formula  system  method  remark  minimum removal energy over the sites sampled, any ligands coming from the surface [eV]
mixed H/I-terminated Si(100)-(2×1), made from the one-H-per-dimer-atom surface by replacing 6.8 H per nm² with I  removal of one surface atom as SiI4(g), surface unit cell of 1.18 nm²  RPBE//r2SCAN+rVV10  not checked against measurements; an upper bound  3.16